Calculated properties

HSE06 run on Ag₂ZnBr₄ (I-42m, no. 121) finished: calculated lowest direct bandgap = 3.24 eV, bandgap calculated with spin–orbit coupling (SOC) = 3.16 eV
r2SCAN run on MnPt₁₂Sn₃ (P4/mmm, no. 123) finished: magnitude of the Mn spin magnetic moment with spin-orbit coupling = 4.17 Bohr magnetons, spin contribution to the total magnetic moment with SOC = 5.20 μB per formula unit
r2SCAN run on Sr₂AgIrO₆ (P-1, no. 2) finished: magnitude of the Ag spin magnetic moment with spin-orbit coupling = 0.28 Bohr magnetons, magnitude of the Ir spin magnetic moment with spin-orbit coupling = 0.94 Bohr magnetons
r2SCAN run on cubic Laves phase TaCo₂ finished: ⟨q_Bader⟩(Ta) = 0.91 e, ⟨q_Bader⟩(Co) = -0.45 e
r2SCAN run on ZrZn₅ (P6/mmm, no. 191) finished: wavelength of the reflectance dip = 430 nm, reflectivity at the dip = 42 %
r²SCAN+rVV10 run on CsAlTe₃ (P2₁/c, no. 14) finished: E_form = -0.79 eV per atom
HSE06 run on VNiGa (I4mm, no. 107) finished: calculated bandgap = 0.00 eV
r2SCAN run on LaNiAl2 (Cmcm) finished: ⟨q_Bader⟩(La) = 1.31 e, ⟨q_Bader⟩(Ni) = -2.92 e, ⟨q_Bader⟩(Al) = 0.80 e
r²SCAN+rVV10 run on Y₆Rh₂Te₃S (C2/m, no. 12) finished: first-neighbor distance r(Y–Rh) = 2.76 Å, first-neighbor distance r(Y–S) = 2.86 Å, first-neighbor distance r(Y–Te) = 3.10 Å
r2SCAN run on Sr2RhPt3Ge4 (P-4m2) finished: ρλ along the worst axis = 86.4 ×10⁻¹⁶ Ω m², spin polarization P of the electric current = 7 %
r²SCAN+rVV10 run on KTbTeSe (R3m, no. 160) finished: hole effective mass in the ab plane = 0.43 m_0, hole effective mass along c = 3.0 m_0
r2SCAN run on ordered LaIn₁.₅Al₀.₅ (Fmmm, no. 69) finished: reflectivity at 450 nm = 48 %, reflectivity at 550 nm = 54 %, reflectivity at 633 nm = 60 %, reflectivity at 650 nm = 60 %